Calculated properties

crystal  symmetry  system  functional  remark  result
Ga4GeSb2Te  I-42m  -  HSE06  -  κ<sub>ph</sub> at 300 K along the most thermally conductive direction, from the BTE at the HSE06 level 13.47 W/(m K)
Mn<sub>3</sub>TeO<sub>6</sub> (manganese orthotellurate)  R-3  temperature: 300  HSE06  without scattering by spins  κ<sub>ph</sub> at 300 K along the most thermally conductive direction, from the BTE at the HSE06 level 3.41 W/(m K); isotopically pure mean κ<sub>L</sub> at 300 K (HSE06, BTE) 3.33 W/(m K); HSE06 lattice thermal conductivity in the a direction at 300 K from the phonon BTE 3.41 W/(m K); b-axis lattice thermal conductivity at 300 K (HSE06, phonon BTE) 3.41 W/(m K); HSE06 lattice thermal conductivity κ<sub>lat</sub> in the c direction at 300 K from the phonon Boltzmann equation 3.15 W/(m K)
MgZnSeS  P3m1  -  HSE06  -  κ<sub>ph</sub> at 300 K along the most thermally conductive direction, from the BTE at the HSE06 level 18.30 W/(m K)
Ca4TiN4  P-1  -  HSE06  -  κ<sub>ph</sub> at 300 K along the most thermally conductive direction, from the BTE at the HSE06 level 5.49 W/(m K)
RbMoSbO<sub>6</sub>  Ima2  -  HSE06  -  κ<sub>ph</sub> at 300 K along the most thermally conductive direction, from the BTE at the HSE06 level 2.94 W/(m K)
wurtzite-derived magnesium germanium nitride  -  -  HSE06  -  κ<sub>ph</sub> at 300 K along the most thermally conductive direction, from the BTE at the HSE06 level 69.63 W/(m K)
Ga<sub>2</sub>GeSe  I-42d  temperature: 300  HSE06  -  κ<sub>ph</sub> at 300 K along the most thermally conductive direction, from the BTE at the HSE06 level 9.10 W/(m K); isotopically pure mean κ<sub>L</sub> at 300 K (HSE06, BTE) 9.21 W/(m K); fractional four-phonon scattering rate Γ<sub>4</sub>/Γ<sub>tot</sub> of heat-carrying phonons at 300 K from the HSE06 Boltzmann transport equation (BTE) 10.0 %; κ-weighted median phonon MFP (HSE06, BTE, 300 K) 85.0 nm; HSE06 lattice thermal conductivity in the a direction at 300 K from the phonon BTE 9.10 W/(m K); b-axis lattice thermal conductivity at 300 K (HSE06, phonon BTE) 9.10 W/(m K)
ordered Mg<sub>0.8</sub>Cd<sub>0.2</sub>Se  R3m  -  HSE06  -  κ<sub>ph</sub> at 300 K along the most thermally conductive direction, from the BTE at the HSE06 level 11.95 W/(m K); relative increase in HSE06 κ<sub>ph</sub> at T = 300 K with all elements monoisotopic 5.9 %